| Formula | Symmetry | Method | Remark | Formation enthalpy [eV per atom] | experimental value |
|---|---|---|---|---|---|
| ordered Sn2.5Ge0.5C2 | No. 156 | TPSS | doubtful: it includes the strain energy of another functional's geometry | 0.67 | - |
| t-hafnium dioxide | - | AM05 | - | -3.56 | HfO2 (monoclinic, P21/c): formation enthalpy = -1144.7 kJ/mol, or -3.9547 eV/atom (298 K) |
| MoReS4 | No. 187 | DFT (LDA) | doubtful: it includes the strain energy of another functional's geometry | -0.76 | - |
| NbReS2Se2 | No. 156 | r²SCAN+rVV10 | - | -0.72 | - |
| Cd2ZnS2Se | No. 156 | DFT (r2SCAN) | - | -0.80 | - |
| copper gallium ditelluride | No. 166 | DFT-PBEsol | - | -0.10 | CuGaTe2 (I-42d): formation enthalpy = -168.2 kJ/mol |
| BaLaCrO4 | Cmcm | PBE+U | - | -3.10 | - |
| Cd3FeC4O12 | No. 2 | PBE+U | - | -1.77 | - |
| CdCo2O3 | No. 8 | DFT-PBE | - | -0.73 | - |
| Rb2CaNiF6 | No. 166 | PBE+U | - | -3.17 | - |
| Sc4Al3N7 | No. 160 | DFT-PBEsol | - | -1.72 | - |
| CoV2 | No. 225 | MACE-MPA-0 (machine-learned potential) | - | 0.34 | - |
| InGaAl2O6 | No. 8 | DFT (r2SCAN) | doubtful: it includes the strain energy of another functional's geometry | -2.58 | - |
| Mn2Fe3PdNi4 | P4mm | DFT-PBE | - | -0.02 | - |
| ordered Ge0.4Si0.6 | No. 44 | PET-OMAD-S (machine-learned potential) | - | 0.01 | - |
| SnSSe | No. 186 | DFT (r2SCAN) | doubtful: it includes the strain energy of another functional's geometry | -0.11 | - |